PBEsol+D3(BJ) run on Al₂AsGaSb₂ in I4̄m2 (remark: doubtful: it includes the strain energy of another functional's geometry) finished: energy of formation = -0.1 eV per atom
PBEsol run on Ba₄Ge₃O₁₂Sn in P1 finished: energy of formation = -2.3 eV per atom
r2SCAN run on Ge₄NiPdPt₆ in Pm finished: energy of formation = -0.4 eV per atom
PET-MAD-S 1.6 (machine-learned potential) run on PtZnZr in P6̄2m finished: energy of formation = -0.9 eV per atom
PBEsol run on Ni₅Sc₄Zn in P4/mmm finished: energy of formation = -0.5 eV per atom
r2SCAN run on PbSi2Ge2O9 in Ama2 finished: energy of formation = -2.2 eV per atom
r2SCAN run on Pb₂SeTe in Imma finished: energy of formation = -0.6 eV per atom
PET-OMat-S+D3(BJ) (machine-learned potential) run on AgAlS₂ (silver aluminum sulfide) in R3̄m finished: energy of formation = -0.8 eV per atom
HSE06 run on Br₆Li₂U in C2/m (remark: doubtful: it includes the strain energy of another functional's geometry) finished: energy of formation = -1.8 eV per atom
AM05 run on MgLaAu2Zn2 in P-3m1 (remark: doubtful: it includes the strain energy of another functional's geometry) finished: energy of formation = -0.5 eV per atom
PET-OMat-S (machine-learned potential) run on VNi2Te3 in P21/m (remark: doubtful: it includes the strain energy of another functional's geometry) finished: energy of formation = -0.3 eV per atom
SG4 run on Ag₃Al in R3̄m (remark: doubtful: it includes the strain energy of another functional's geometry) finished: energy of formation = 0.0 eV per atom
AM05 run on LiBaBiI3Cl3 in P1 (remark: doubtful: it includes the strain energy of another functional's geometry) finished: energy of formation = -1.4 eV per atom
HSE06 run on Hf₂RhRu in Fm3̄m (remark: doubtful: it includes the strain energy of another functional's geometry) finished: energy of formation = -1.0 eV per atom
optB88-vdW run on AuCu4Mg2Zn2 in Imm2 (remark: doubtful: it includes the strain energy of another functional's geometry) finished: energy of formation = -0.1 eV per atom
PBEsol run on Ga₅Sb₃Se₃ in Pmm2 finished: energy of formation = -0.3 eV per atom